DFT results

Calculations on HCO on Ru(0001) with 9.8 preadsorbed CO per nm² (1.02 nm² cell) with rev-vdW-DF2 (remark: this method missed its lab check on clean surfaces; an adsorbed state may be short-lived) yield a change in adsorption energy relative to the clean surface (positive = weaker binding) of 0.17 eV.

Calculations on MoO2Br2 on H/Mo(321) at an H precoverage of 10.8 atoms/nm² (1.11 nm² cell) with RPBE//rev-vdW-DF2 (remark: the same calculation in rev-vdW-DF2 missed its lab check on clean surfaces; it may split as it lands; a ligand has nearly left the adsorbed molecule; an adsorbed state may be short-lived) yield a change in adsorption energy relative to the clean surface (positive = weaker binding) of 1.76 eV.

Calculations on O* on Rh(111) with 5.1 pre-adsorbed O* per nm² (1.57 nm² cell) with rev-vdW-DF2 (remark: this method missed its lab check on clean surfaces; the clean surface's cell may differ in width) yield a change in adsorption energy relative to the clean surface (positive = weaker binding) of 0.53 eV.

Calculations on PF3 adsorbed on Ir(111) precovered with 5.6 CO per nm² (1.61 nm² cell) with RPBE//rev-vdW-DF2 (remark: the same calculation in rev-vdW-DF2 missed its lab check on clean surfaces; the clean surface's cell may differ in width) yield a change in adsorption energy relative to the clean surface (positive = weaker binding) of 0.32 eV.